With DFT-r2SCAN, we obtain for the Σ13 (31-40)[0001] symmetric tilt grain boundary in hcp Os a minimum Os-Os internuclear distance of 2.45 Å.
Calculations on a Zn atom (with a share of the trapped electrons; neighbours O at 1.83 and 2.14 Å; nearest metal Ga at 2.35 Å; 1.29 Å from the defect) at an O vacancy (charge 0; the missing O was bonded to 1 Ga and 2 Zn; nearest metals Zn at 1.3 Å, Ga at 1.8 Å, Zn at 2.8 Å, Ga at 3.0 Å and Zn at 3.1 Å) in amorphous ternary oxide containing gallium and zinc in a mole ratio of 2 to 1 with LAK ΔSCF on r²SCAN geometries (remark: not checked against measurements; a learned potential made the glass; includes a lasting rearrangement of the glass) yield a ΔE<sub>B</sub>(Zn 2p) with respect to the pristine-film Zn average of -0.04 eV.
Calculations on Sc(C<sub>2</sub>H<sub>5</sub>)I<sub>2</sub>(ads) → ScI<sub>2</sub>(ads) + C<sub>2</sub>H<sub>5</sub>(ads) on mixed-terminated (Al/Sc) Al<sub>3</sub>Sc(111) with optB88-vdW//rev-vdW-DF2 (remark: the same calculation in rev-vdW-DF2 missed its lab check) yield an activation energy from the adsorbed reactant of 0.60 eV.
With DFT-PBEsol, we obtain for polar orthorhombic (Pca21) HfO2 with Gd on 12.5% of the cation sites and Ta on 12.5% of the cation sites (stress-free, one quasi-random Hf24Gd4Ta4O64 cell, uniform polarization reversal with the polar and spacer layers swapping roles) (remark: the same calculation in r2SCAN+rVV10 missed its lab check; another path to the same state is lower; real films switch at far lower fields) a theoretical intrinsic coercivity from the steepest slope of the polarization-reversal path, forward of 11.2 MV/cm and an E<sub>c</sub> (intrinsic, max. path slope, backward) of 11.8 MV/cm.
With ωB97M-V//ωB97X-D3(BJ), we obtain for gaseous In(acac)3 (name: tris(acetylacetonato)indium) (remark: not checked against measurements) a VIE of 8.23 eV, an IE_ad of 7.55 eV, an AEA of 0.16 eV and a vertical detachment energy (VDE) of the anion of 0.64 eV.
Calculations on a Si atom (bonded to 2 Si at 2.35 to 2.38 Å and 1 Ge at 2.39 Å; 2.1 Å from the defect's centre; 4.8 Å into the Si0.75Ge0.25 from the interface) at a Si vacancy (charge -2; 4.5 Å into the Si0.75Ge0.25 from the interface) in a stack of SiO<sub>2</sub> on (110)-oriented Si<sub>0.75</sub>Ge<sub>0.25</sub> strained to match the silicon lattice with r²SCAN ΔSCF on HSE06 geometries (remark: atoms' shifts narrowly missed their lab check; one small model of the interface; the frozen core made Si's shifts 12% too large in test molecules) yield an E<sub>B</sub>(Si 2p, with defect) − E<sub>B</sub>(Si 2p, same atom without defect) of -1.12 eV.
With r²SCAN+rVV10, we obtain for the reaction Zr-O + NH3 → Zr-NH2 + H-O of one molecule with one Zr-O bond in amorphous ZrO2 (at one 2.02 Å bond picked for a low transition state, with the attacked Zr bonded to 6 O, and the leaving O to 3 Zr at angles of 130° and 132° to the bond, in the product) (remark: a learned potential made the glass; other bonds change too; the attacked bond doesn't fully break) a d(Zr–O) between the attacked and leaving atoms of 2.31 Å, a separation between the Zr under attack and the incoming molecule's N of 2.31 Å, a separation between the incoming molecule's N and the transferred H of 1.98 Å and an O···H distance (leaving atom to transferred atom) of 0.98 Å.
With transition-state theory on optB88-vdW//r²SCAN+rVV10, we obtain for the reaction OH* + MeSO3H → O3SMe* + H2O (MeSO3H = methanesulfonic acid) on a-SiO<sub>2</sub> with an OH site density of 4.1 sites/nm² (1.45 nm² cell, gas at 10 Pa) (remark: r2SCAN+rVV10 missed its lab check on sticking probabilities; one patch of a glass that a learned potential made; the slab has a lower form) a lg(r<sub>net</sub> / s⁻¹) per site, competing pathways excluded, T = 150 °C of 2.6, a lg(r<sub>net</sub> / s⁻¹) per site, competing pathways excluded, T = 250 °C of 2.6, a lg(r<sub>net</sub> / s⁻¹) per site, competing pathways excluded, T = 350 °C of 1.7 and a lg(r<sub>net</sub> / s⁻¹) per site, competing pathways excluded, T = 450 °C of 1.1.
With r²SCAN+rVV10//rev-vdW-DF2, we obtain for the reaction Al(CH3)2ClF* → Al(CH3)2Cl* + F* on Al/Rh-terminated RhAl(110) (remark: the same calculation in rev-vdW-DF2 missed its lab check; only an estimate, as no saddle converged) an activation energy from the adsorbed reactant of 0.91 eV.
Calculations on HF precursor or reactant on an unpassivated β-Si<sub>3</sub>N<sub>4</sub>(10-10) surface (coverage 0.76 per nm², intact) with ωB97M-V//r²SCAN+rVV10 (remark: not checked against measurements; at best metastable, as a reacted form is lower in r2SCAN+rVV10) yield an adsorbate binding energy E<sub>b</sub> (more negative = stronger binding) of -0.70 eV.
With ωB97M-V//r²SCAN+rVV10, we obtain for the reaction O-H* + MoO2Cl2 → O-MoO2Cl* + HCl at a full inhibitor layer of acetylacetone (enol) (bound by Hacac + OH* → C5H7O2* + H2O; 3.3 per nm²), less one molecule per cell, on a-HfO<sub>2</sub> with an OH site density of 6.7 sites/nm² (1.19 nm² cell) (remark: not checked against measurements; one patch of a glass that a learned potential made) a net reaction energy with reactants and products at infinite separation of -0.40 eV.
With r²SCAN + T-matrix and Boltzmann transport, we obtain for the Sn vacancy in rutile tin dioxide (charge -4, no free-carrier scattering, averaged over directions) (remark: this method missed its lab check on dopants that give free carriers; the defect's scattering is probably a little low; the change in the bonds probably reaches beyond the atoms calculated; a lower structure may have been missed; this charge state may not be the stable one) a lattice thermal conductivity (LTC) with 1 × 10^17 defects/cm^3 at T = 300 K of 47.1 W m-1 K-1, a lattice component of the thermal conductivity at 300 K with 1 × 10¹⁸ defects per cm³ of 46.5 W m-1 K-1, a κ<sub>L</sub> at 300 K with 1 × 10¹⁹ defects/cm³ of 41.6 W m-1 K-1, a lattice thermal conductivity at 300 K for a defect concentration of 1 × 10²⁰ cm⁻³ of 24.3 W m-1 K-1 and a κ<sub>L</sub> at 300 K with 1 × 10²¹ defects/cm³ of 8.55 W m-1 K-1.
Calculations on the reaction In-O + H2O → In-OH + H-O of one molecule with one In-O bond in vitreous In<sub>2</sub>O<sub>3</sub> (at one 2.07 Å bond picked for a low transition state and for a low product, with the attacked In bonded to 5 O, and the leaving O to 3 In at angles of 90° and 143° to the bond) with transition-state theory on r²SCAN+rVV10 (remark: not checked against measurements; a learned potential made the glass; other bonds change too; may be several orders of magnitude too high; the search is unsure in glasses with a metal; includes the molecule's move from another atom, where it may react more easily; rough, as the saddle's unstable mode wasn't resolved; the attacked bond doesn't fully break; a higher saddle may lie on the way; no tunnelling or back reaction) yield a log10(k/s⁻¹) at 25 °C, with the molecule already next to the bond of 11.2.
With DFT-r2SCAN, we obtain for an O atom (bonded to 1 In, 1 Ga and 1 Zn; 2.47 Å from the defect) at an O vacancy holding one H (charge -1; as H on metal; the missing O was bonded to 2 Ga and 1 Zn; nearest metals Ga at 1.7 Å, Ga at 1.9 Å, Zn at 2.4 Å, Ga at 2.6 Å and Ga at 3.7 Å) in amorphous InGaZnO_x (In/Ga/Zn molar ratio 2/1/1) (remark: not checked against measurements; a learned potential made the glass; the structure isn't a minimum in HSE06; metals trap two of the electrons, and in HSE06 such forms are almost never as stable as charge +1; without the cell's charged background, about 0.2 eV higher per unit of positive charge; with the core hole its sign may differ) an initial-state contribution to the O 1s binding energy shift from the average over O atoms in the defect-free film of -0.07 eV and an initial-state contribution to the O 1s binding energy shift, referenced to the same atom with no defect present of -0.04 eV.
With r²SCAN + dilute-defect thermodynamics with r²SCAN vibrations, we obtain for a v<sub>Ta</sub> center in tetragonal ditantalum silicide in I4/mcm (remark: this method missed its lab check on diffusion in compounds) a log10 of the equilibrium defect site fraction (per lattice site) at 400 °C, on-stoichiometry of -20.0, a log₁₀ of the thermal-equilibrium defect concentration per lattice site at 400 °C for an 0.2 at.% Si excess of -14.6 and a log₁₀ of the thermal-equilibrium defect concentration per lattice site at 400 °C for an 0.2 at.% Ta excess of -27.4.
Calculations on a shorted metal-ferroelectric-metal structure of Pca2_1 Hf<sub>0.5</sub>Zr<sub>0.5</sub>O<sub>2</sub>(001) with Ti-terminated TiN(111) as top and bottom electrodes (8 cation planes thick, ordered alloy, rock-salt TiN strained to fit the film, abrupt single-domain model, polarization counted from cubic fluorite, polarized from bottom to top, with one O vacancy between cation planes 6 and 7 from the bottom, on a site that is threefold in the bulk, one per 79 Å², neutral cell) with PBEsol on r²SCAN+rVV10 geometries (remark: not checked against measurements; the film became distorted at an interface) yield a formation energy of a vacancy with respect to O<sub>2</sub> at 0 K, without correction of 6.02 eV.